When a vacancy of Si next to interstitial H in diamond cubic Si (Fd-3m) (charge +1, C3v symmetry, local vibrational mode: the 2nd highest of 2, a bend or wag of H across its bond to Si, 2-fold degenerate) is calculated with PBEsol at r²SCAN's lattice, the vibrational wavenumber in the harmonic approximation using a cell with 64 sites and a single k point is 569 cm-1. When the reaction in water in which HO2⁻ oxidizes the Ge-H bond of GeH(SiH3)F-H (a molecular model of SiGe) (3 more waters included explicitly, 1 mol dm⁻³ etchant, oxidation proceeds stepwise) is calculated with r²SCAN-D4/SMD//B3LYP-D4 (remark: this method missed its lab check; ωB97M-V's barriers for Ge and SiGe are far above those from measured etch rates), the Gibbs energy of activation at 25 °C taken as the largest increase from the reactants or any preceding minimum is 69.6 kJ mol⁻¹ and the base-10 logarithm of the per-bond Eyring rate in s⁻¹ at 25 °C and an etchant concentration of 1 mol L⁻¹ is 0.6. When In_{Hf} in monoclinic hafnium oxide (q = -1, defect density 1×10²⁰ cm⁻³, without phonon-carrier scattering, orientational average) is calculated with PBEsol (partly with r²SCAN force constants) + T-matrix and Boltzmann transport (remark: the same calculation in r2SCAN missed its lab check on dopants that give free carriers; the defect's scattering is probably a little low; the host's anharmonic force constants fit less well than usual), the κL (300 K, defect IFC perturbation only) is 12.3 W/(m·K). We ran DFT-PBEsol on polar orthorhombic (Pca21) HfO2 with Zr on 50% of the cation sites, with the dopants filling adjacent cation planes in turn, normal to the polar phase's b axis (stress-free, Hf16Zr16O64 cell) (remark: not checked against measurements) and found that its ⟨ε∞⟩ is 5.33. When Al3Ru2 (I4/mmm) (Al excess of 0.2 at.%) is calculated with PBEsol + transition-state theory with r²SCAN vibrations (remark: the same calculation in r2SCAN missed its lab check on diffusion in compounds; uses lower magnetic states in which it wasn't relaxed; a lower path may exist), the local Arrhenius slope −kB ∂ln D/∂(1/T) at 300 °C for net-transport, non-tracer D of Ru within the basal plane is 3.07 eV, the lg(D⊥c/(cm²/s)) of Ru, net-transport non-tracer diffusivity, T = 100 °C is -46.2, the lg(D⊥c/(cm²/s)) of Ru, net-transport non-tracer diffusivity, T = 300 °C is -31.9 and the lg(D⊥c/(cm²/s)) of Ru, net-transport non-tracer diffusivity, T = 400 °C is -27.9. When an O atom (bonded to 1 In and 3 Zn; 2.98 Å from the defect) at an O vacancy holding two H (charge +2; as one H on metal and a hydroxyl; the missing O was bonded to 3 In and 1 Zn; nearest metals Zn at 1.9 Å, In at 2.2 Å, In at 2.2 Å, In at 2.7 Å and Zn at 3.3 Å) in amorphous In-Zn-O with In:Zn = 1:1 is calculated with DFT-r2SCAN (remark: not checked against measurements; a learned potential made the glass; the structure isn't a minimum in HSE06; without the cell's charged background, about 0.2 eV higher per unit of positive charge; with the core hole its sign may differ), the initial-state O 1s core-level shift (CLS) from the mean O binding energy in the defect-free film is -0.02 eV and the initial-state ΔBE(O 1s) vs. the same atom without the defect is 0.19 eV. When the gas-phase dissociation SiH2(SMe2) → SiH2 + Me2S is calculated with r²SCAN-D4//ωB97X-D3(BJ) (remark: not checked against measurements), the energy required to break the bond at T = 0 K is 1.35 eV. We ran DFT-PBEsol on B on Ge's site next to Sn on Ge's site in diamond-cubic Ge (Fd-3m) (at the measured lattice, charge -1, C3v symmetry, local vibrational mode: the 2nd highest of 2, mainly a stretch of Sn-B) and found that its vibrational wavenumber in the harmonic approximation using a cell with 64 sites and a single k point is 501 cm-1. When F_{i}–F_{O} in IGZO (P2/m) (Ga and Zn ordered in rows, charge +1, spin 1/2, on the O site with 2 Ga and 2 Zn at a mean 1.99 Å, about C1 symmetry, nucleus: Ga with 5 O at 1.89 to 2.09 Å, 3.5 Å from the atom with the most spin) is calculated with r²SCAN on HSE06 geometries (remark: the sign means little, as η is near 1), the nuclear quadrupole coupling constant (NQCC) of gallium-69 is 6.57 MHz. We ran r²SCAN+rVV10 on La-substituted wurtzite GaN (16.7% cation-site substitution) ((0001)-oriented film at 0% biaxial strain, single Ga40La8N48 special quasirandom structure, monodomain) (remark: not checked against measurements) and found that its e33 is 0.92 C m⁻², its e31 is -0.52 C m⁻², its e15 is -0.47 C m⁻² and its effective piezoelectric stress coefficient e31,f of a clamped film is -0.85 C m⁻². We ran transition-state theory on HSE06-D3(BJ)//r²SCAN+rVV10 on the reaction B2H6 → B2H5* + H* (in which further bonds part too, opening one of the surface's Si-O bonds) on SiO2 (amorphous, dried, strained exposed Si, 1.4 free OH/nm²) (1.45 nm² supercell, gas pressure 10 Pa) (remark: r2SCAN+rVV10 missed its lab check on sticking probabilities; one patch of a glass that a learned potential made; other bonds change too; the slab has a lower form) and found that its log10 of the backward rate constant (s⁻¹) at 250 °C is -3.6. When the reaction Ti(N(CH3)2)2Cl2* → Ti(N(CH3)2)Cl2* + N(CH3)2* on Si-terminated C54-TiSi2(111) precovered with 17.6 Si per nm² (supercell area of 1.36 nm²) is calculated with harmonic transition-state theory on optB88-vdW//rev-vdW-DF2 (remark: the same calculation in rev-vdW-DF2 missed its lab check on clean surfaces' barriers; the layer has a lower arrangement that the search missed; the saddle has no imaginary mode on a rigid slab; counts from the reactant's rearranged layer; the search may have missed a lower arrangement of the layer; DFT didn't follow the whole path), the log10 of the reactive sticking probability at 300 °C is 0.0. When C36 Zn2Ta is calculated with rev-vdW-DF2, the maximum phonon frequency without non-analytical term correction (NAC) is 326 cm-1, the zero-point energy is 0.029 eV atom⁻¹ and the vibrational contribution to the molar entropy at 298 K, per mole of formula units is 103.1 J/(mol K). When the gas-phase reaction Zr(OtBu)4 + NH3 → Zr(NH2)(OtBu)3 + tBuOH is calculated with PBE0-D3(BJ), the magnitude of the imaginary vibrational frequency at the first-order saddle point is 714 cm-1, the interatomic distance between nitrogen and hydrogen in the transition state, for the bond that breaks is 1.394 Å, the interatomic distance between zirconium and oxygen in the transition state, for the bond that breaks is 2.246 Å, the O···H separation in the TS structure for the nascent bond is 1.120 Å and the Zr···N separation in the TS structure for the nascent bond is 2.262 Å. We ran B3LYP-D4/C-PCM on the aqueous cleavage of the Ge-H bond of GeH(GeH3)F-H (a cluster model of germanium) by water (3 further explicit waters, in pure water, associative path) (remark: this method missed its lab check; ωB97M-V's barriers for Ge and SiGe are far above those from measured etch rates) and found that its ΔG at 25 °C from the lower to the upper of the two points defining the ωB97M-V barrier is 141.6 kJ mol⁻¹. When an adlayer of OH on Si-terminated ZrSi2(021) (axes c < a < b) (0.92 nm² cell) is calculated with rev-vdW-DF2 (remark: not checked against measurements; the surface itself rearranges; at best metastable in rev-vdW-DF2), the mean reaction energy per adsorbate for forming the adlayer from H2O(g) and H2(g), at 13.1 nm⁻² is -1.20 eV.